zinc-blende GaP, substitutional Ni on the Ga site by DD-RSH-CAM → r_min(Ni–P), charge state q = 0 2.34 angstrom, Ni off-site displacement, q = 0 0.10 angstrom, r_min(Ni–P), charge state q = -1 2.34 angstrom, Ni off-site displacement, q = -1 0.10 angstrom